Simulation summary

HfAgGa₂ [P4/mmm] by LDA (remark: doubtful) → average Fermi velocity 7.100 10⁵ m/s
ordered Mg₀.₅Zn₀.₅La [Fm3̄m] by r²SCAN → ΔHf -0.19 eV atom⁻¹
Ga₅N₂As₃ [Imm2] by PBEsol (remark: without LO-TO splitting) → top zone-centre optical mode 606 cm⁻¹
rhombohedral ScCuO₂ by r²SCAN → low-frequency dielectric constant 12.5
TiSi₃O₈ [P4̄], lattice fixed to that of GeSi₃O₈ by HSE06+BSE → Eb^exc of the direct-exciton ground state 2.624 eV, energy of the lowest optically active exciton 4.342 eV, refractive index at λ = 589 nm from the Bethe–Salpeter equation 1.635
TlInSeCl₆ [I4̄], under uniaxial strain of -1.6% in the [001] direction by HLE17 → theoretical minimum direct band gap 2.476 eV
YCuSi [P4/nmm] by HSE06 (remark: without LO-TO splitting) → top zone-centre optical mode 306 cm⁻¹
KBa₂BiO [P4/mmm] by PBEsol → volume per atom 30.4 Å³/atom